Computed values

Q: What does r2SCAN+rVV10 on rescaled r2SCAN geometries give for S trapped at a vacancy of W in WN [Pm-3m] (remark: not checked against measurements; the lowest interstitial has a host atom off its site, which may take a high barrier to reach; in the undisturbed crystal it would dissolve less, bind to vacancies more strongly and perhaps move faster)?
A: The log10 of the vacancies per host atom needed to trap half of the S (100 °C) is -49.8, the log10 of the vacancies per host atom needed to trap half of the S (400 °C) is -27.9 and the log10 of the vacancies per host atom needed to trap half of the S (800 °C) is -17.7.